We ran HSE06 on rhombohedral Y6PuO12 (R-3, no. 148) and found that its computed band gap Eg is 2.78 eV.

We ran r²SCAN+U on triclinic Ba2CuMn(P2O7)2 (P1, no. 1) and found that its ΔE_hull is 5 meV atom⁻¹ and its density is 4.25 g/cm³.